HSE06 gives Al on Y's site next to interstitial O in cubic Y2O3 [Ia-3] (charge +1, spin 1/2, on the Y site with 6 O at a mean 2.28 Å, about C1 symmetry, nucleus: Y with 6 O at 2.22 to 2.36 Å, 2.32 Å from the atom with the most spin) (remark: this charge is never the stable one; the isotropic part lacks core polarization) an isotropic HFCC of ⁸⁹Y of 5.58 MHz and an anisotropic ⁸⁹Y hyperfine parameter b (A∥ = a + 2b) of 0.15 MHz.

DD-PBE0 on HSE06 geometries predicts that the (H_i + Y_Hf) complex in ordered Hf0.5Zr0.5O2 [Pc] (polar orthorhombic phase, Hf and Zr in alternate (001) planes, charge +1, spin 1/2, about C1 symmetry, nucleus: Y with 8 O at 2.14 to 3.06 Å and 1 H at 2.74 Å, part of the defect, 2.38 Å from the atom with the most spin) (remark: the isotropic part lacks core polarization) has an isotropic HFCC of ⁸⁹Y of 0.85 MHz and an anisotropic ⁸⁹Y hyperfine parameter b (A∥ = a + 2b) of -0.59 MHz.